Computed values

monoclinic zirconium oxide, hydrogen–lanthanum defect pair (H(i)–La(Zr)), charge +1, spin 1/2, about C1 symmetry, nucleus: Zr with 7 O at 2.03 to 2.45 Å, 2.06 Å from the atom with the most spin by PBEsol on HSE06 geometries (remark: a lower, rearranged state exists; the isotropic part lacks core polarization) → axial ⁹¹Zr hyperfine coupling b (A∥ = a + 2b) 0.62 MHz